According to PET-OMat-S (machine-learned potential), Ga2IrBa [R-3m] has an incompressibility of 62 GPa.
According to r2SCAN+D3(BJ), Tl3KSr2O4 [Cm] has an incompressibility of 38 GPa.
According to PET-OMat-S (machine-learned potential), Mn2AlSi [P4/mmm] has an incompressibility of 166 GPa.
At the PBEsol level, CsGeSbCl6 [P312] shows an incompressibility of 14 GPa.